| Crystal | Theory | Remark | Result | observed |
|---|---|---|---|---|
| tetragonal zinc tin arsenide (110) on top of tetragonal AlInAs$_{2}$ (100) [zincblende (110)] | r2SCAN+rVV10 with dielectric-dependent hybrid r2SCAN band edges | not checked against measurements | barrier height for holes going from the film to the substrate 0.37 eV; barrier height for electrons going from the substrate to the film -0.59 eV | - |
| CaF2-type nickel disilicide (110) deposited on monoclinic lutetium niobate (010) | r2SCAN+rVV10 with HSE06 band edges | this method failed a lab check: a barrier's change between two metals on one substrate | barrier height Φ$_{Bn}$ 0.51 eV; barrier height Φ$_{Bp}$ 4.69 eV | - |
| Sc$_{0.6}$Si$_{0.4}$O$_{1.03}$N$_{0.44}$ deposited on SiGe$_{3}$ | r2SCAN with hybrid band edges | a learned potential made the glass; this method failed its lab check | electron injection barrier 2.571 eV; hole injection barrier 1.90 eV | - |
| P-6m2 WN(10-10) on F-43m SiC(110) | r2SCAN+rVV10 with HSE06 band edges | this method failed a lab check: a barrier's change between two metals on one substrate | barrier height Φ$_{Bn}$ 0.52 eV; barrier height Φ$_{Bp}$ 1.70 eV | WN on SiC (4H): Schottky barrier for electrons = 0.91 eV (n-type, before anneal) |